Computed values

With r2SCAN, we obtain for interstitial Li in wurtzite ZnO (P63mc) (charge +1) (remark: such values missed their lab check, which had only other elements) a Zn 2p ΔBE (initial state, defective minus perfect crystal, 3-atom average at 2.4 Å from the defect center) of 0.81 eV and a Zn 2p ΔBE (initial state, defective minus perfect crystal, 3-atom average at 2.5 Å from the defect center) of 0.72 eV.